Simulation summary

Task: estimate the PET-OMAD-S (machine-learned potential) result for YTlS₂ (#166).
Answer: elastic constant C44 28.25 GPa, Poisson's ratio (Hill average) 0.267, longitudinal speed of sound in a polycrystal 3.830 km/s, transverse speed of sound in a polycrystal 2.160 km/s and elastic Debye temperature 244.6 K

Task: estimate the PBEsol+D3(BJ) result for zinc-blende AlP ([110]–[001] shear strain: +2.4%).
Answer: energy relative to the unstrained cell 2.166 meV/atom and shear stress 1.444 GPa

Q: What does PBE+D3 give for β-brass (ZnCu)?
A: The density of states within about 0.2 eV of the Fermi level is 0.244 states/eV per atom and the mean Fermi velocity is 13.58 10⁵ m/s.

Task: estimate the PBEsol result for Al₂GaN₃ (#139) (+2% uniaxial deformation along [100]).
Answer: lowest optical phonon at the zone centre (negative if imaginary) 195.4 cm⁻¹, mean lattice thermal conductivity at 300 K 22.69 W/(m K), lattice thermal conductivity across the c axis at 300 K 25.74 W/(m K) and mean lattice thermal conductivity at 300 K with a single isotope of each element 22.80 W/(m K)

Q: What does r2SCAN give for TlNaO₂ (#166)?
A: The mean electron effective mass is 0.26 m_e.

Task: estimate the PET-OMAD-S (machine-learned potential) result for ordered Sn₀.₅Ge₀.₅ (#186).
Answer: volume 28.5 Å³/atom

Task: estimate the PBEsol result for ordered AlP₀.₅As₀.₅ (#115).
Answer: hole mass (harmonic mean over directions) 0.281 m_e, shear modulus (Hill average) 42.74 GPa, Young's modulus (Hill average) 108.7 GPa, elastic constant C11 145.1 GPa and elastic constant C12 33.49 GPa

Task: estimate the PBE result for Ta₂NbC₃ (#164).
Answer: density of states within about 0.2 eV of the Fermi level 0.321 states/eV per atom